First-principles data

Q: What does HSE06 give for a near-interface O vacancy in polar-face SiO₂/4H-SiC interface model 3 (0.6 Å into the amorphous SiO2 from interface 2, the C face, (000-1), of 4H-SiC against SiO2, at a site bonded to 1 C + 1 Si) (remark: one site in one model)?
A: The total spin magnetization in charge state +1 is 1 μ_B, the shortest C-Si distance across the vacancy in charge state +1 is 3.75 angstrom and the highest Hirshfeld atomic spin density, on C, q = +1 is 0.60 μ_B.